{"compound": "Y3Ta2N5O2", "space_group": "I4/mmm", "system": "in the La3Ta2N5O2 lattice", "method": "r²SCAN", "average nearest-neighbor distance ⟨dNN⟩ [Å]": 2.171, "mean radius of the first coordination shell around the yttrium site [Å]": 2.753}
{"compound": "GeH3BCl5NSi", "space_group": "P21/m", "method": "r²SCAN+D3(BJ)", "average electron effective mass [m_0]": 2.45}
{"compound": "C5FeO5", "space_group": "C2/c", "system": "under 2 GPa", "method": "LDA", "average electron effective mass [m_0]": 4.35}
{"compound": "NbMo3C4", "space_group": "Fmm2", "method": "r²SCAN", "volumetric mass density [g cm⁻³]": 8.367, "average nearest-neighbor distance ⟨dNN⟩ [Å]": 2.182, "lattice parameter along the a axis [Å]": 5.677, "length of lattice vector b [Å]": 5.900, "lattice constant c [Å]": 10.16, "⟨d⟩ from the Mo site to its 6 NNs [Å]": 2.206}